DFT results

DFT-r2SCAN run on CsIClF in Cm finished: net magnetic moment = 0.0 μB per atom
r²SCAN+rVV10 run on tetragonal HgO finished: net magnetic moment = 0.0 μB per atom
DFT (LDA) run on SrNi3Ge2 in P63/mmc finished: net magnetic moment = 0.0 μB per atom
DFT-r2SCAN run on CrB-type LuGa finished: net magnetic moment = 0.1 μB per atom
r²SCAN+rVV10 run on Ti2CH2 in P-3m1 finished: net magnetic moment = 0.0 μB per atom
HSE06+D3 run on ScSeBr in Cmcm finished: net magnetic moment = 0.0 μB per atom
DFT-r2SCAN run on SrAuAl in Imm2 finished: net magnetic moment = 0.0 μB per atom
DFT-r2SCAN run on Ba3SeS2 in P-3m1 finished: net magnetic moment = 0.0 μB per atom
DFT-r2SCAN run on TiBeC in P63/mmc finished: net magnetic moment = 0.0 μB per atom
r²SCAN+rVV10 run on PdHf2Se6 in C2/m finished: net magnetic moment = 0.0 μB per atom
r²SCAN+rVV10 run on CsRh2Sb2 in I4/mmm finished: net magnetic moment = 0.0 μB per atom
r²SCAN+U run on layered LiVO2 (remark: the magnetic order is undecided) finished: net magnetic moment = 0.0 μB per atom
DFT-r2SCAN run on ZrOsSi in Pnma finished: net magnetic moment = 0.0 μB per atom
r²SCAN+rVV10 run on CsPdTe2 in Cmce finished: net magnetic moment = 0.0 μB per atom
DFT-r2SCAN run on Ni6SnTe2 in I4mm (remark: the magnetic order is undecided) finished: net magnetic moment = 0.0 μB per atom
r²SCAN+rVV10 run on Ti2COF in P3m1 finished: net magnetic moment = 0.0 μB per atom
DFT-r2SCAN run on WAl3B8 in P6/mmm finished: net magnetic moment = 0.0 μB per atom
DFT-r2SCAN run on LiLaPbSi in Cmcm finished: net magnetic moment = 0.0 μB per atom
DFT-r2SCAN run on Ir4InSb12 in Im-3 finished: net magnetic moment = 0.0 μB per atom
DFT-HSE06 run on ThTe2 in Fm-3m finished: net magnetic moment = 0.0 μB per atom
DFT-r2SCAN run on PbY2O2 in I4/mmm finished: net magnetic moment = 0.0 μB per atom
DFT-r2SCAN run on VCrH2 in P2/m finished: net magnetic moment = 0.0 μB per atom
r²SCAN+rVV10 run on KTaN2 in R-3m finished: net magnetic moment = 0.0 μB per atom
DFT-r2SCAN run on MgHfCdB3 in P-3m1 finished: net magnetic moment = 0.0 μB per atom